DFT results

crystal	space group	method	remark	ω_max(Γ) [cm-1]
AuCuSn2	Pmma	SevenNet-0 (machine-learned potential)	without LO-TO splitting	164
ordered Ga0.5Al0.5As0.5Sb0.5	R3m	PET-OMat-S (machine-learned potential)	without LO-TO splitting	346